## amorphous indium gallium zinc oxide (In:Ga:Zn = 1:4:1 in atomic ratio) with interstitial hydrogen, model 4 (174 atoms/cell), Fermi level at E$_{C}$, reservoir ½H$_{2}$
HSE06 (relaxed in HSE06) results
remark: a learned potential made the glass; the activation energy is too high, to judge by measurements
ΔE$_{f}$(min) + ΔE$_{m}$(long-range) for charge state +1: 0.68 eV

## one H2 molecule on free-standing monolayer h-BN with a ten-atom hole (two fused rings) whose 8 rim atoms each carry one H, transition state for passage through the defect, whose two faces differ after relaxation, one taken as the upper
HSE06-D3(BJ) on r²SCAN+rVV10 geometries results
calculated E$_{LUMO}$ − E$_{HOMO}$ at Γ (94 sheet atoms per periodic cell): 5.61 eV

## O-site H (H_O) in an amorphous InGaZnO$_{4}$ model cooled at 3 K/ps, H attached to both Ga (1.65 Å) and Zn (1.71 Å), 2.62 Å from the closest O, charge state q = +1
r2SCAN results
remark: a learned potential made the glass; this method's wavenumbers just missed their lab check
highest harmonic vibrational frequency of H: 1683 cm-1
Bader charge on H: -0.45 e

## amorphous ternary oxide containing gallium and zinc in a mole ratio of 2 to 1, O atom (bonded to 2 Ga and 1 Zn; 3.62 Å from the defect) at interstitial H (charge +1; as a hydroxyl; nearest metals Zn at 2.3 Å, Ga at 2.4 Å, Zn at 2.6 Å, Zn at 2.8 Å and Ga at 3.1 Å)
LAK on r²SCAN geometries results
remark: such values missed their lab check; a learned potential made the glass
¹⁷O C_Q: 5.02 MHz